Calculated properties

amorphous In-Ga oxide (In:Ga = 1:5), O atom (bonded to 3 Ga; 3.05 Å from the defect) at an O vacancy holding one H (charge +1; as H on metal; the missing O was bonded to 3 Ga; nearest metals Ga at 1.5 Å, Ga at 1.9 Å, Ga at 3.4 Å, Ga at 3.6 Å and Ga at 3.6 Å) by r2SCAN (remark: such values missed their lab check; a learned potential made the glass; includes a lasting rearrangement of the glass) → ¹⁷O C_Q 5.96 MHz, EFG tensor asymmetry 0.14
amorphous Ga-Zn mixed oxide with a molar Ga-to-Zn ratio of 2:1, O atom (bonded to 3 Ga; 2.82 Å from the defect) at an O vacancy holding one H (charge +1; as H on metal; the missing O was bonded to 2 Ga and 1 Zn; nearest metals Ga at 1.7 Å, Zn at 2.0 Å, Ga at 2.5 Å, Zn at 2.9 Å and Ga at 3.1 Å) by HSE06 on r2SCAN geometries (remark: such values missed their lab check; a learned potential made the glass; includes a lasting rearrangement of the glass) → ¹⁷O C_Q 5.43 MHz
amorphous mixed oxide of indium, gallium and zinc in the atomic proportions 1:1:2, Zn atom (bonded to 4 O at 1.94 to 2.20 Å), non-defective cell, melt-quench realization 7 by r2SCAN (remark: such values missed their lab check; a learned potential made the glass) → ⁶⁷Zn C_Q 29.8 MHz, EFG tensor asymmetry 0.32
m-hafnium oxide, complex of titanium replacing hafnium and nitrogen in an interstitial position, spin state with total moment 0 μB for defect charge +3 and 1 μB for defect charge +2, metastable form of the defect at charge +3 by r2SCAN (remark: such values missed their lab check) → FWHM at 0 K of the luminescence from electron capture by a centre of charge +3 0.58 eV
TaCl5 on unpassivated AlN(10-10), coverage 1.08 × 10¹⁴ cm⁻², molecular state by r2SCAN+rVV10 (remark: partly dissociated, with a bond stretched by over 18%; at best metastable, as a reacted form is lower in r2SCAN+rVV10) → length of the shortest adsorbate-to-surface Cl-Al bond 2.21 Å, length of the shortest adsorbate-to-surface Ta-N bond 2.05 Å, largest Δd(Ta-Cl) on adsorption 0.413 Å
β-Si3N4 [P63/m], Mg on Si's site next to Si on N's site, on the N site with 3 Si neighbours at a mean 1.73 Å, net spin 1 μB at charge 0 and 0 μB at charge -1, in a metastable form at charge -1 by HSE06 + one-dimensional multiphonon theory (remark: such values missed their lab check badly, and real capture can be far faster) → electron-capture cross section of the 0 charge state at 300 K, direct multiphonon process 1.6e-18 cm², electron-capture cross section of the 0 charge state at 150 K, direct multiphonon process 1.2e-18 cm², electron-capture cross section of the 0 charge state at 450 K, direct multiphonon process 2.8e-18 cm², electron capture coefficient Cn at 300 K by direct multiphonon capture, initial charge state 0 2.2e-11 cm³/s, thermal activation energy of σn near 300 K, electron capture at q = 0 0.03 eV
silicon [Fd-3m, cubic], ordered alloy with nitrogen at a site fraction x = 1/16 on the silicon sublattice, Si15N (R3m), uncharged cell, pure shear stress on (111) along [11-2], other stresses zero by RPBE (remark: the structure may change to another form before the highest stress; the cell distorts with no load, and only one orientation of that was followed) → τ_true(γ = 12.7%) 2.41 GPa, τ_true(γ = 16.2%) 3.18 GPa, τ_true(γ = 19.7%) 3.81 GPa, τ_true(γ = 23.2%) 4.29 GPa, τ_true(γ = 26.7%) 4.67 GPa, τ_true(γ = 30.2%) 4.85 GPa
orthorhombic (Pca2_1) HfO2(001) ferroelectric capacitor with Ti-terminated TiN(111) electrodes at zero bias, 8 cation planes thick, rock-salt TiN strained to fit the film, abrupt single-domain model, polarization counted from cubic fluorite, with 1/2 O removed for each outermost cation at its top interface, polarized toward the top interface by HSE06 band edges on the r2SCAN+rVV10 line-up (remark: this method missed its lab check; electrons in the film probably pin an interface's barrier) → electron Schottky barrier height with polarization pointing away from the interface 1.43 eV, EC − EF at the interface that the polarisation points towards 0.77 eV, Schottky barrier for holes ΦBp (P away from the contact) 4.67 eV, hole injection barrier at the electrode to which the polarization points 5.33 eV
Al2SbAs [P-4m2], interstitial Ru, an ordered alloy by r2SCAN+rVV10 with HSE06 band edges (remark: a lower state may be missing) → ZPL position for hole capture by a center of charge 0 0.88 eV, reorganization energy for hole capture by the q = 0 defect 0.14 eV, mean energy of the phonons coupled to hole capture by a centre of charge 0 26 meV, lower limit of the Huang-Rhys parameter for hole capture at q = 0 5.3, classical barrier for nonradiative hole capture in charge state 0 0.98 eV, FWHM at 300 K of the luminescence from hole capture by a centre of charge 0 0.21 eV
Si-N bond breaking by H2O (NH3-assisted, aqueous, Si3N4 cluster model Si(NH2)2F-N(SiH3)2), with 3 extra explicit water molecules and 1 M etchant, via an associative route by PBE0-D3(BJ)/SMD//B3LYP-D4 (remark: this method missed its lab check) → relative free energy of the product complex (PC) at 25 °C, with the sum of the isolated reactants set to zero -39.6 kJ/mol
thermal ALD of Pt on Pt(111) from Pt(CH3)3Cp, then N2O, doses: 10 Pa for 2 s then 100 Pa for 10 s, with 5 s purges by a mean-field microkinetic model on optB88-vdW//rev-vdW-DF2 (worse than guessing on published processes) (remark: this model missed its lab check; the precursor already loosens a ligand as it lands; the model has no sink for the precursor's carbon, so any that stays limits growth; no sign that the precursor is stable) → highest temperature of the ALD window, scanned from 50 to 400 °C 400 °C
amorphous mixed oxide of indium, gallium and zinc in the atomic proportions 4:2:3, O atom (neighbours Ga at 1.89 Å (which has 4 O), Zn at 1.97 Å (4 O), In at 2.13 Å (5 O), In at 2.21 Å (5 O); 2.91 Å from the defect) at an O vacancy (charge +2; the missing O was bonded to 1 In, 1 Ga and 2 Zn; nearest metals Zn at 2.1 Å, In at 2.5 Å, Ga at 2.6 Å, Zn at 2.7 Å and Zn at 3.5 Å) by r2SCAN with a full core hole (remark: such values missed their lab check; a learned potential made the glass; includes a lasting rearrangement of the glass) → oxygen K-edge absorption threshold shift ΔE relative to the same atom in the absence of the defect 0.98 eV, ΔE_centroid (O K-edge XAS, relative to the same atom without the defect) 0.13 eV